DFT results

chalcopyrite magnesium silicon nitride by r2SCAN => Si 3p electron count per atom (filled states) 1.2, occupied Si 3p band center relative to the valence band maximum -4.04 eV, N 2p electron count per atom (filled states) 4.7, occupied N 2p band center relative to the valence band maximum -2.26 eV
rhombohedral Tl₂HgNpBr₆ (R3, #146) by r2SCAN+U => Tl 6s electron count per atom (filled states) 2.0, occupied Tl 6s band center relative to the valence band maximum -3.56 eV, Tl 6p electron count per atom (filled states) 0.8, Hg 5d electron count per atom (filled states) 10, occupied Hg 5d band center relative to the valence band maximum -3.98 eV, Np 6d electron count per atom (filled states) 2.2
rhombohedral Cs₂Sr(CO₃)₂ (R3̄m, #166) by r2SCAN => energy above the convex hull 13 meV/atom, cohesive energy E_c 5.35 eV/atom, density ρ 4.10 g/cm^3
monoclinic ZrTi₂NiPd₃As₄ (Pm, #6) by r2SCAN => Pd 4d electron count per atom (filled states) 9.1, band center ε_4d − E_F of occupied Pd states -3.92 eV, As 4s electron count per atom (filled states) 1.6, band center ε_4s − E_F of occupied As states -12.10 eV, As 4p electron count per atom (filled states) 3.8, band center ε_4p − E_F of occupied As states -4.22 eV
YBO3 (P-1) by r2SCAN => m*_h (6° off [11̄1̄]) 1.3 m₀, m*_h (5° off [011̄]) 3.0 m₀, m*_h (20° off [111]) 12 m₀
tetragonal Ba₂ScHO₃ (I4mm, #107) by r2SCAN => average Ba Bader charge 1.50 e, average Sc Bader charge 2.01 e, average O Bader charge -1.43 e, average H Bader charge -0.73 e
orthorhombic CuVO₄ (Imma, #74) by r2SCAN+rVV10 => energy offset between the first and second valence bands 0.23 eV
monoclinic protactinium pentachloride (C2/c, #15) by r2SCAN+rVV10 shifted to the HSE06 gap => direct-transition absorption onset at α = 1 × 10⁴ cm⁻¹ 3.91 eV, calculated offset of the absorption onset above the band gap 0.08 eV, direct-transition absorption onset at α = 10 × 10⁴ cm⁻¹ 3.99 eV, direct contribution to the absorption coefficient at 589 nm 0.00 per μm, ideal solar cell efficiency for a 0.5 μm thick absorber with direct absorption only 0.1 %
tetragonal Pt₇Ge₂Sb (I4/mmm, #139) by r2SCAN => stiffness coefficient c11 265 GPa, stiffness coefficient c12 191 GPa, stiffness coefficient c13 172 GPa, stiffness coefficient c33 220 GPa, stiffness coefficient c44 50.8 GPa, stiffness coefficient c66 114 GPa
monoclinic Ba₃Ti₄O₉ (C2, #5) by r2SCAN+U shifted to the HSE06 gap => n_∞ 2.37, clamped-ion dielectric permittivity ε(∞) 5.64, refractive index n (λ = 589 nm) 3.12, optical anisotropy Δn in the long-wavelength limit 0.179, birefringence at 589 nm 0.596, direct-transition absorption onset at α = 1 × 10⁴ cm⁻¹ 1.71 eV
Zr2Te3 (C2/c) by r2SCAN+rVV10 => imaginary part of the dielectric constant due to interband transitions at 3 eV 8.2, imaginary part of the dielectric constant due to interband transitions at 5 eV 8.5
tetragonal RbAu₄In₂ (I4/mcm, #140) by r2SCAN => Drude plasma frequency 4.79 eV, r.m.s. Fermi speed 8.40 ×10⁵ m/s, electrical resistivity times electron MFP 19.4 ×10⁻¹⁶ Ω m², smallest principal plasma frequency 3.84 eV, maximum Drude plasma frequency 6.28 eV, resistivity scaling figure of merit ρλ for the best axis 11.9 ×10⁻¹⁶ Ω m²
rhombohedral CsNaV₂Cl₈ (R3̄, #148) by HSE06 => calculated lowest direct bandgap 3.54 eV
trigonal TaNi₂P₂ (P3̄m1, #164) by r2SCAN => rigidity modulus 67.5 GPa, modulus of elasticity in tension 182 GPa, Poisson's coefficient ν 0.35, density ρ 8.93 g/cm^3, bulk modulus (K) 203 GPa, universal anisotropy factor A_U 0.71
tetragonal CaMg₆In₂ (P4/mmm, #123) by r2SCAN => intensity reflection coefficient at 450 nm 78 %, intensity reflection coefficient at 550 nm 76 %, intensity reflection coefficient at 633 nm 79 %, intensity reflection coefficient at 650 nm 78 %
CsKV2Cl8 (R-3) by r2SCAN+U+rVV10 => energy above the convex hull 86 meV/atom, density ρ 2.53 g/cm^3
monoclinic Rb₂PuF₇ (C2/c, #15) by r2SCAN => density-of-states mass of conduction electrons 15 m₀, N_C (300 K) 1.4e+21 per cm³, gap to the next-higher conduction band in the same spin channel 0.00 eV, absolute energy difference between the majority- and minority-spin conduction band edges 0.84 eV, density of states effective mass of holes 25 m₀, effective density of states in the valence band at 300 K 3.2e+21 per cm³
orthorhombic KV₂O₄(SeO₃) (Pnma, #62) by r2SCAN+U => O 2p electron count per atom (filled states) 4.8, occupied O 2p band center relative to the valence band maximum -3.63 eV
rhombohedral Ca₃Pt₇Ga₂ (R3̄m, #166) by r2SCAN => imaginary part of the dielectric constant due to interband transitions at 3 eV 9.8, imaginary part of the dielectric constant due to interband transitions at 5 eV 5.1
monoclinic Sr₆PN₂Cl₃ (C2/m, #12) by HSE06 => calculated lowest direct bandgap 2.58 eV, calculated band gap with SOC 2.58 eV
orthorhombic MnCo₄Al₃ (Pmmm, #47) by r2SCAN => stiffness coefficient c11 246 GPa, stiffness coefficient c12 115 GPa, stiffness coefficient c13 122 GPa, stiffness coefficient c22 349 GPa, stiffness coefficient c23 59.8 GPa, stiffness coefficient c33 360 GPa
tetragonal Ca₂Zn₅Si₃ (P4mm, #99) by r2SCAN => intensity reflection coefficient at 450 nm 54 %, intensity reflection coefficient at 550 nm 46 %, intensity reflection coefficient at 633 nm 46 %, intensity reflection coefficient at 650 nm 46 %
La4IrTe2S (P2/m) by r2SCAN+rVV10 => wavelength of the dip in R(λ) 650 nm, reflectance at the dip minimum 24 %
monoclinic Co₃Ni (C2/m, #12) by r2SCAN => slope of ln(magnetic moment) vs. ln(volume) 0.51, bulk modulus (K) 216 GPa